DFT results

Y6AsSe5 in C2/m
functional: r2SCAN meta-GGA
field gradient Vzz (As): 0.34 ×10²¹ V/m²
field gradient's asymmetry (As): 0.22
quadrupole coupling size (As): 2.54 MHz
highest NQR line (As): 1.28 MHz

Cs6NpO6 in R-3
functional: r2SCAN shifted to the HSE06 gap
refractive index at 589 nm (across c): 1.87
refractive index at 589 nm (along c): 1.85

RbGaHfSe3 in P21/m
functional: r2SCAN+rVV10
volume: 27.9 Å³ per atom

La5Ru2Au in I4/mcm
functional: r2SCAN meta-GGA
mean Bader basin volume (La): 25.7 Å³
mean Bader basin volume (Ru): 27.0 Å³
mean Bader basin volume (Au): 37.7 Å³